Computed values

Q: What does r2SCAN give for a Ga atom (bonded to 4 O; 3.20 Å from the defect) at an O vacancy with one H 2.8 Å away (charge -1; as H on metal; the missing O was bonded to 2 Ga and 1 Zn; the metals nearest to the vacant site are Ga at 1.5 Å, Zn at 1.9 Å, Ga at 2.1 Å, Zn at 3.3 Å and Ga at 3.4 Å) in a-GaZnO (Ga:Zn = 1:1) (remark: not checked against measurements; a learned potential made the glass; metals trap two of the electrons; without the cell's charged background, about 0.2 eV higher per unit of positive charge; with the core hole its sign may differ)?
A: The initial-state Ga 1s binding-energy shift (relative to its element's mean in the defect-free film) is -0.14 eV and the initial-state Ga 1s binding-energy shift (relative to the same atom without the defect) is -0.11 eV.

Q: What does TASK on r²SCAN geometries give for InSb (F-43m) with Ge on 1.56% of the Sb sites (2.3×10²⁰ cm⁻³) (periodic array of neutral dopants, at the undoped r2SCAN+rVV10 lattice, no spin-orbit coupling) (remark: not checked against measurements)?
A: The shift of the valence band edge on doping (aligned at the host's cores) is 0.033 eV, the spectral weight kept by the valence band edge is 99 %, the share of the valence band edge on Ge is 1.6 %, the shift of the conduction band edge on doping (aligned at the host's cores) is 0.014 eV, the spectral weight kept by the conduction band edge is 100 % and the share of the conduction band edge on Ge is 0.9 %.

Task: estimate the PBEsol result for the band of the Hf-N stretch of N bonded to two C and Hf (mixed with the skeletal bend at N bonded to two C and Hf; the lower in wavenumber of 2 such; one mode per cell) at the reacting site after the step O-H* + HfCp(NMe2)3 → O-Hf(C5H5)(NMe2)2* + HNMe2 on alpha-cristobalite SiO2 (101) surface carrying 4.9 × 10¹⁴ single silanols/cm² (supercell cross-section 1.6 nm²) (remark: not checked against measurements; the product may have lower forms).
Answer: infrared intensity (per cell, field normal to the surface) 0.3 km/mol

Q: What does HSE06 give for a pair made of a substitutional Al impurity at the Hf site and a substitutional Ta impurity at the Hf site (Al_{Hf}–Ta_{Hf}) in baddeleyite-type hafnium(IV) oxide (charge +1, spin 1/2, about C1 symmetry, nucleus: O with 3 Hf at 2.03 to 2.16 Å, 2.94 Å from the atom with the most spin) (remark: a lower, rearranged state exists)?
A: The net p spin on the atom (in its PAW sphere) is 0.020 electrons.